Computed values

boron phosphide (F-43m) (in shear on (111) along [1-10], other stresses relaxed) was studied in DFT (r2SCAN), where its distance between the B-P neighbours that the load stretches most (at 38.5% shear strain) equals 2.256 Å.